Computed values

a fit to the RPA's screening (on r2SCAN's bands) run on Al8In3TmP12 [P1] finished: inverse screening length μ = 1.20 Å⁻¹